formula  symmetry  system  method  length of the defect's F-Sc bond [Å]
wurtzite GaN  P63mc, No. 186  F-Sc pair (F_N–Sc_Ga), defect charge +2, Cs point symmetry  HSE06 at r2SCAN's lattice  2.080